First-principles data

DFT (PBEsol) run on intermetallic PtPd₂ (P3̄m1, no. 164) finished: density of states within about 0.4 eV of the Fermi energy = 1.626 states/eV per atom